Calculated properties

compound & space group & method & result \\
\hline
rhombohedral BaMgIn$_2$ intermetallic & R$\bar{3}$m, No. 166 & r²SCAN & nearest-neighbour bond length d(Mg–In) 2.96 Å; nearest-neighbour bond length d(Ba–In) 3.65 Å \\
monoclinic strontium phosphide SrP$_7$ & P2$_1$/c, No. 14 & r²SCAN & effective electron mass in the b direction 0.76 mₑ; effective mass m$_n$* for electrons 6° away from the a axis 0.83 mₑ; electron effective mass at 6° from c* 1.4 mₑ \\